Simulation summary

lanthanum zinc titanate [R-3], -3% (0001) biaxial strain | PBEsol | unit cell dimension a 5.437 Å | c lattice constant 13.71 Å | D_calc 6.914 g cm⁻³ | mean nearest-neighbour (NN) spacing 2.019 Å | shortest Zn–X distance (X in the first shell) 2.031 Å | longest Zn bond length in the first coordination shell 2.031 Å
Mg2SnGeO6 [R3] | PBE | unit cell dimension a 5.181 Å | c lattice constant 14.04 Å | D_calc 5.130 g cm⁻³ | mean nearest-neighbour (NN) spacing 1.977 Å
B2 rhodium aluminide [Pm-3m] | r²SCAN | unit cell dimension a 2.978 Å | D_calc 8.169 g cm⁻³ | mean nearest-neighbour (NN) spacing 2.579 Å | shortest Rh–X distance (X in the first shell) 2.579 Å | longest Rh bond length in the first coordination shell 2.579 Å; vs expt.: a = 2.98 Å (CsCl type), density = 8.1 g/cm³ (X-ray)
Fe2Co3Ag3 [P4mm] | PBEsol | unit cell dimension a 3.822 Å | c lattice constant 7.208 Å | D_calc 9.653 g cm⁻³ | mean nearest-neighbour (NN) spacing 2.506 Å | shortest Co–X distance (X in the first shell) 2.389 Å | longest Co bond length in the first coordination shell 2.723 Å